gaseous SbCl2(NEtMe)⁺ (doublet, cation of: dichloro(ethylmethylamido)antimony) was studied in ωB97X-D3(BJ) (remark: the ion is at best metastable), where its Hirshfeld atomic charge of Sb equals 0.63 e, its lowest net atomic charge on Cl from Hirshfeld population analysis equals -0.09 e, its most positive chlorine Hirshfeld atomic charge equals -0.07 e, its Hirshfeld charge on the NEtMe ligand equals 0.53 e, its spin population (Hirshfeld) of the antimony atom equals 0.01 and its minimum Cl atomic spin population (Hirshfeld) equals 0.00. Within ωB97X-D3(BJ), gaseous Sb(NHMe)3⁻ (doublet, anion of: tris(methylamido)antimony) (remark: the ion is at best metastable) is found to have a Hirshfeld atomic charge of Sb of 0.09 e, a least positive Hirshfeld charge on one methylamido ligand of -0.40 e, a most positive Hirshfeld charge on one methylamido ligand of -0.31 e, a spin population (Hirshfeld) of the antimony atom of 0.61, a lowest Hirshfeld spin population on one methylamido ligand of 0.07 and a highest Hirshfeld spin population on one methylamido ligand of 0.16. gaseous SbMe2(NHtBu) (name: (tert-butylamido)dimethylantimony) was studied in ωB97X-D3(BJ), where its Hirshfeld atomic charge of Sb equals 0.33 e, its least positive methyl ligand charge (Hirshfeld) equals -0.10 e, its q_max (Hirshfeld, single CH3 ligand) equals -0.08 e and its q_Hirshfeld(NHC(CH3)3) equals -0.14 e.